diamond cubic Si, substitutional Mn atom (Mn_Si), charge +1, spin 1, about Td symmetry, nucleus: Si with 4 Si at 2.36 Å, 7.69 Å from the atom with the most spin, mean of 12 alike by DD-PBE0 on HSE06 geometries (remark: may be spin-contaminated) => net spin on the atom (in its Voronoi cell) -0.009 electrons